SrPdAs in P-6m2 was studied in PET-MAD-S 1.6 (machine-learned potential), where its elastic tensor component C44 equals 30.02 GPa, its Poisson's ratio (Voigt–Reuss–Hill average) equals 0.314, its longitudinal sound speed in the polycrystalline material equals 4.123 km/s, its aggregate shear-wave velocity VS equals 2.146 km/s and its θD from elastic constants equals 249.1 K.

Sb4AlP5 in I-4m2 was studied in N12-SX, where its theoretical energy band gap equals 0.00 eV.

TaMn4Mo5 in P4/mmm was studied in PBEsol+DMFT (remark: doubtful: the result may owe much to the strain of another method's geometry), where its maximum long-time d-shell magnetic moment in the paramagnetic phase equals 1.465 μ_B, its largest equal-time local magnetic moment of any d shell equals 2.410 μ_B and its quasiparticle mass enhancement factor m*/mb equals 2.417.

Sn2C3Si3 in Amm2 was studied in revTPSS, where its atomic volume equals 15.0 Å^3/atom.

Mg3HgZn3O7 in R3m was studied in r2SCAN, where its hole conductivity effective mass (directional harmonic mean) equals 0.671 m₀.

PtCuAl2 in Cmme was studied in PBEsol, where its theoretical energy band gap equals 0.00 eV.

Within N12, NiIn5 in I4/mcm ((001) plane strained biaxially by -0.75%) is found to have a theoretical energy band gap of 0.00 eV.

MgCo4Ga3 in P4/mmm was studied in MACE-MPA-0 (machine-learned potential) (remark: without LO-TO splitting), where its highest-frequency Γ mode without LO–TO splitting equals 337 1/cm.